DFT results

crystal  system  theory  remark  result
clean (110) surface of tantalum  MoCl5 adsorbed on a full inhibitor layer of aniline (bound by aniline → C6H6N* + ½ H2; 2.4 per nm²), 1.23 nm² cell  r²SCAN+rVV10  the adsorbed precursor is ionized, so this holds only at about one per cell  shortest distance from the molecule's Cl to an inhibitor's H 2.44 Å; height of the precursor's Mo above the undisturbed layer's top heavy atom 2.8 Å; net Bader charge of the adsorbed molecule -0.89 e
bare W(110)  MoCl5 adsorbed on a full inhibitor layer of 1-octanethiol (bound by OctSH → C8H17S* + ½ H2; 6.1 per nm²), less one molecule per cell,, 1.48 nm² cell  r²SCAN+rVV10  it binds more strongly between the inhibitors; the adsorbed precursor is ionized, so this holds only at about one per cell  shortest distance from the molecule's Cl to an inhibitor's H 2.78 Å; height of the precursor's Mo above the undisturbed layer's top heavy atom 2.0 Å; net Bader charge of the adsorbed molecule -0.50 e
amorphous SiO2 with 4.1 OH per nm²  HfCl4 adsorbed on a full inhibitor layer of phenylphosphonic acid (bound by PhPO3H2 + OH* → PC6H6O3* + H2O; 3.4 per nm²), 1.45 nm² cell  r²SCAN+rVV10  one patch of a glass that a learned potential made; the slab has a lower form  shortest distance from the molecule's Cl to an inhibitor's H 2.01 Å; shortest distance from the molecule's Hf to an inhibitor's O 2.11 Å; net Bader charge of the adsorbed molecule -0.09 e
clean (100)-oriented TiN surface  MoCl5 adsorbed on a full inhibitor layer of phenylphosphonic acid (bound by PhPO3H2 → PC6H6O3* + ½ H2; 4.5 per nm²), less one molecule per cell,, 1.78 nm² cell  r²SCAN+rVV10  the adsorbed precursor is ionized, so this holds only at about one per cell  shortest distance from the molecule's Cl to an inhibitor's H 2.51 Å; height of the precursor's Mo above the undisturbed layer's top heavy atom 1.8 Å; net Bader charge of the adsorbed molecule -0.86 e
Cu₂O(100) with 5.6 bridging OH/nm² (model of native copper oxide)  MoCl5 adsorbed on a full inhibitor layer of acetylacetone (enol) (bound by Hacac + OH* → C5H7O2* + H2O; 2.8 per nm²), 1.43 nm² cell  r²SCAN+rVV10  the adsorbed precursor is ionized, so this holds only at about one per cell  shortest distance from the molecule's Cl to an inhibitor's H 2.56 Å; height of the precursor's Mo above the undisturbed layer's top heavy atom 2.4 Å; net Bader charge of the adsorbed molecule -0.86 e
bare Ru(0001)  TaCl5 adsorbed on a full inhibitor layer of (dimethylamino)trimethylsilane (bound by SiMe3(NMe2) → SiC5H14N* + ½ H2; 1.9 per nm²), 1.57 nm² cell  r²SCAN+rVV10  it binds more strongly between the inhibitors; the adsorbed precursor is ionized, so this holds only at about one per cell  shortest distance from the molecule's Cl to an inhibitor's H 2.78 Å; height of the precursor's Ta above the undisturbed layer's top heavy atom 2.1 Å; net Bader charge of the adsorbed molecule -0.46 e
bare WC(0001), ending in W  MoO2Cl2 adsorbed on a full inhibitor layer of aniline (bound by aniline → C6H6N* + ½ H2; 3.4 per nm²), 0.88 nm² cell  r²SCAN+rVV10  the layer has a lower form  shortest distance from the molecule's Cl to an inhibitor's H 2.58 Å; shortest distance from the molecule's O to an inhibitor's H 1.78 Å; shortest distance from the molecule's Mo to an inhibitor's N 2.50 Å; height of the precursor's Mo above the undisturbed layer's top heavy atom 1.0 Å; net Bader charge of the adsorbed molecule -0.59 e
clean (111) surface of copper  trichloro(cyclopentadienyl)hafnium adsorbed on a full inhibitor layer of acetic acid (bound by AcOH → C2H3O2* + ½ H2; 6.7 per nm²), 1.48 nm² cell  r²SCAN+rVV10  -  shortest distance from the molecule's Cl to an inhibitor's H 2.97 Å; height of the precursor's Hf above the undisturbed layer's top heavy atom 3.9 Å; net Bader charge of the adsorbed molecule 0.01 e
amorphous Al2O3 with 7.2 OH per nm²  MoCl5 adsorbed on a full inhibitor layer of benzoic acid (bound by PhCOOH + OH* → C7H5O2* + H2O; 4.5 per nm²), 1.11 nm² cell  r²SCAN+rVV10  one patch of a glass that a learned potential made; the slab has a lower form  shortest distance from the molecule's Cl to an inhibitor's H 2.80 Å; height of the precursor's Mo above the undisturbed layer's top heavy atom 2.5 Å; net Bader charge of the adsorbed molecule -0.19 e
hydroxylated wurtzite ZnO(0001) (5.6 bridging OH/nm²)  HfCl4 adsorbed on a full inhibitor layer of aniline (bound by aniline + OH* → C6H6N* + H2O; 4.9 per nm²), 1.44 nm² cell  r²SCAN+rVV10  the polar slab has an unscreened field  shortest distance from the molecule's Cl to an inhibitor's H 2.89 Å; height of the precursor's Hf above the undisturbed layer's top heavy atom 2.6 Å; net Bader charge of the adsorbed molecule -0.01 e
a-HfO₂ surface covered with fluorine at 6.7 atoms/nm²  MoCl5 adsorbed on a full inhibitor layer of butanethiol (bound by BuSH + F* → C4H9S* + HF; 4.2 per nm²), 1.19 nm² cell  r²SCAN+rVV10  one patch of a glass that a learned potential made; the slab has a lower form  shortest distance from the molecule's Cl to an inhibitor's H 2.75 Å; height of the precursor's Mo above the undisturbed layer's top heavy atom 0.1 Å; net Bader charge of the adsorbed molecule -0.22 e